ωB97M-V//ωB97X-D3(BJ) gives the gas-phase dissociation Rh(MeCp)(CO)⁺ → Rh(MeCp)⁺ + CO (remark: not checked against measurements) a dissociation energy at 0 K of 1.51 eV.
ωB97M-V//ωB97X-D3(BJ) gives the gas-phase dissociation PMe2(SMe)⁺ → PMe2⁺ + SMe (remark: not checked against measurements) a dissociation energy at 0 K of 2.90 eV.
ωB97M-V//ωB97X-D3(BJ) predicts that the gas-phase unimolecular decomposition of the Mo(O)H2 cation to MoH2 + O⁺ (remark: not checked against measurements) has a dissociation energy at 0 K of 11.80 eV.
ωB97M-V//ωB97X-D3(BJ) predicts that the gas-phase dissociation HfCl2(OtBu)⁻ → HfCl(OtBu)⁻ + Cl (remark: not checked against measurements) has a dissociation energy at 0 K of 5.29 eV.
ωB97M-V//ωB97X-D3(BJ) predicts that the gas-phase dissociation MoO(Me-amd)2⁺ → MoO(Me-amd)⁺ + Me-amd (Me-amd: N,N'-dimethylacetamidinato) (remark: not checked against measurements) has a dissociation energy at 0 K of 5.17 eV.
ωB97M-V//ωB97X-D3(BJ) predicts that the gas-phase dissociation PCl2(OiPr)⁻ → PCl(OiPr)⁻ + Cl (remark: not checked against measurements) has a dissociation energy at 0 K of 3.30 eV.
ωB97M-V//ωB97X-D3(BJ) predicts that SiHF2⁺ formation from gaseous SiHF2Cl⁺ by neutral loss of Cl (remark: not checked against measurements) has a dissociation energy at 0 K of 1.18 eV.
ωB97M-V//ωB97X-D3(BJ) predicts that SeO⁺ formation from gaseous SeO2⁺ by neutral loss of O (remark: not checked against measurements) has a dissociation energy at 0 K of 2.39 eV.
ωB97M-V//ωB97X-D3(BJ) predicts that the gas-phase dissociation triaz⁻ → CH3CHNNNCH(CH3)2⁻ + CH3 (parent molecule: the neutral radical of the 1,3-diisopropyltriazenido ligand) (remark: not checked against measurements) has a dissociation energy at 0 K of 2.89 eV.
ωB97M-V//ωB97X-D3(BJ) predicts that WOCl4(OH2)⁻(g) → WOCl3(OH2)⁻(g) + Cl(g) (remark: not checked against measurements; far from the other functionals; a ground state's spin is unsure) has a dissociation energy at 0 K of 4.13 eV.
ωB97M-V//ωB97X-D3(BJ) predicts that the gas-phase dissociation HfCl3I⁻ → HfCl2I⁻ + Cl (remark: not checked against measurements) has a dissociation energy at 0 K of 5.17 eV.
ωB97M-V//ωB97X-D3(BJ) predicts that SnCl3(OAc)⁻(g) → SnCl2(OAc)(g) + Cl⁻(g) (remark: not checked against measurements) has a dissociation energy at 0 K of 2.19 eV.
ωB97M-V//ωB97X-D3(BJ) gives rearranged SiBr2I2⁺ → SiBr2I + I⁺ (gas phase) (remark: not checked against measurements) a dissociation energy at 0 K of 3.87 eV.
ωB97M-V//ωB97X-D3(BJ) gives the gas-phase dissociation MoCp2Br2⁺ → MoCp2Br + Br⁺ (remark: not checked against measurements) a dissociation energy at 0 K of 7.27 eV.
ωB97M-V//ωB97X-D3(BJ) gives TaFCl2⁻(g) → TaCl2⁻(g) + F(g) (remark: not checked against measurements; a ground state's spin is unsure) a dissociation energy at 0 K of 5.99 eV.
ωB97M-V//ωB97X-D3(BJ) predicts that the gas-phase dissociation TiCl2(OtBu)⁺ → TiCl(OtBu) + Cl⁺ (remark: not checked against measurements) has a dissociation energy at 0 K of 9.65 eV.